According to DFT (PBEsol), tetragonal CsNa2BN2 (I4/mmm, tetragonal) has a direction-averaged hole mass mh (harmonic mean) of 2.828 m_e, a Hill shear modulus of 21.12 GPa, a VRH-averaged elastic modulus E of 54.60 GPa, a C11 of 74.89 GPa and a C12 of 30.52 GPa.
At the LAK level, tetragonal CsKTeBr4I2 (I-4m2, tetragonal) shows a direction-averaged hole mass mh (harmonic mean) of 0.955 m_e.
At the r2SCAN+D3(BJ) level, Rb2BiSbO4 (C2) shows a direction-averaged hole mass mh (harmonic mean) of 2.095 m_e, a highest phonon frequency at q = 0 for the cell used in the calculation of 612.6 cm^-1 and an energy relative to the composition-weighted average of RbSbO2 and RbBiO2 in their C2/c forms of -0.320 meV atom⁻¹.
According to DFT (PBEsol), LaNbS4 (I41/a) has a direction-averaged hole mass mh (harmonic mean) of 1.003 m_e.
At the mTASK level, rhombohedral thallium zirconium bromide (Tl2ZrBr6) (R-3, rhombohedral) shows a direction-averaged hole mass mh (harmonic mean) of 1.764 m_e.
At the SG4 level, triclinic Sn2Ge2RuP4 (P1, triclinic) shows a direction-averaged hole mass mh (harmonic mean) of 1.293 m_e and an energy relative to the composition-weighted average of Ge4RuP4 and Sn4RuP4 in their P1 forms of 32.69 meV atom⁻¹.
At the WC level, Na2BaS2 (P-3m1) shows a direction-averaged hole mass mh (harmonic mean) of 0.933 m_e.
According to r2SCAN meta-GGA, orthorhombic Al6NP5 (Pmm2, orthorhombic) has a direction-averaged hole mass mh (harmonic mean) of 0.423 m_e.
At the r2SCAN+D3(BJ)-ATM level, monoclinic Mg2Cd2Sn2Se5S (Cm, monoclinic) shows a direction-averaged hole mass mh (harmonic mean) of 0.453 m_e and an energy relative to the composition-weighted average of MgCdSnS3 and MgCdSnSe3 in their P3m1 forms of 2.227 meV atom⁻¹.
According to r2SCAN meta-GGA, rhombohedral Cd4Mg3Se2Te5 (R3m, rhombohedral) has a direction-averaged hole mass mh (harmonic mean) of 0.370 m_e.
At the HLE17 level, Sn4S3O3 (Cm) (remark: doubtful) shows a direction-averaged hole mass mh (harmonic mean) of 1.274 m_e.
According to DFT (PBEsol), triclinic Rb2As2Cl3F5 (P1, triclinic) (remark: doubtful) has a direction-averaged hole mass mh (harmonic mean) of 5.956 m_e.
According to DFT-LDA, B4Se4ClF3 (Amm2) has a direction-averaged hole mass mh (harmonic mean) of 0.683 m_e and an energy relative to the composition-weighted average of BSeF and BSeCl in their Amm2 forms of 5.606 meV atom⁻¹.
According to mBEEF, trigonal calcium lithium zinc phosphide (Ca3Li2Zn2P4) (P-3m1, trigonal) has a direction-averaged hole mass mh (harmonic mean) of 0.330 m_e.
According to HSE06 hybrid DFT, cubic Li3SbO4 (P-43n, cubic) has a direction-averaged hole mass mh (harmonic mean) of 1.612 m_e and a highest phonon frequency at q = 0 for the cell used in the calculation of 767.6 cm^-1.
At the r2SCAN+rVV10 level, monoclinic Sn3S4Se2 (C2/m, monoclinic) (remark: doubtful) shows a direction-averaged hole mass mh (harmonic mean) of 0.500 m_e.
According to DFT (PBEsol), tetragonal magnesium cadmium zinc sulfide (Mg2CdZnS4) (P-4m2, tetragonal) (remark: doubtful) has a direction-averaged hole mass mh (harmonic mean) of 0.513 m_e.
At the rMGGAC level, InGaGe2O7 (Imma) (remark: doubtful: the run may have ended in a false, metastable or unconverged electronic or spin state) shows a direction-averaged hole mass mh (harmonic mean) of 1.772 m_e.
According to r2SCAN meta-GGA, Cs3K2AgSb2 (R-3m) (remark: doubtful) has a direction-averaged hole mass mh (harmonic mean) of 1.242 m_e.
At the LDA (VWN) level, rhombohedral tin zinc sulfide (SnZnS2) (R3m, rhombohedral) shows a direction-averaged hole mass mh (harmonic mean) of 0.585 m_e.
At the r2SCAN meta-GGA level, tetragonal Rb2Sr2AsSb (P4mm, tetragonal) shows a direction-averaged hole mass mh (harmonic mean) of 1.094 m_e.
According to r2SCAN+D3(BJ), cubic cesium calcium magnesium fluoride (Cs2CaMgF6) (Fm-3m, cubic) (remark: doubtful) has a direction-averaged hole mass mh (harmonic mean) of 1.965 m_e.
At the DFT (PBEsol) level, rhombohedral rubidium yttrium indium bromide (RbYIn2Br6) (R3, rhombohedral) shows a direction-averaged hole mass mh (harmonic mean) of 1.050 m_e, a Hill shear modulus of 2.53 GPa, a VRH-averaged elastic modulus E of 7.14 GPa, a C11 of 20.61 GPa and a C12 of 17.53 GPa.
At the DFT-LDA level, orthorhombic Na2GeBr2Cl2 (Cmmm, orthorhombic) shows a direction-averaged hole mass mh (harmonic mean) of 0.955 m_e, a Hill shear modulus of 11.49 GPa, a VRH-averaged elastic modulus E of 29.40 GPa, a highest phonon frequency at q = 0 for the cell used in the calculation of 225.1 cm^-1, an isotropic Poisson ratio (VRH) of 0.280 and an aggregate compressional wave velocity VP of 3.330 km/s.